r2SCAN+rVV10 predicts that a surface Ti atom (bonded to H and 8 Si, and to Si of the adsorbate; 0.1 Å below the adsorbate-free surface's top heavy atom; one of 2 alike) beside reacted Si2H6 (split into 2 × SiH3 (on Si and Ti)) on bare TiSi<sub>2</sub> (001) substrate (C54 phase) (coverage 0.64 per nm²) (remark: the thin slab distorts; the surface is metastable, as it has a lower form; other products may be lower) has a bond length Ti-H of 1.98 Å, a shortest bond length Ti-Si of 2.52 Å, a longest bond length Ti-Si of 2.85 Å and a bond length Ti-Si (to the adsorbate) of 2.59 Å.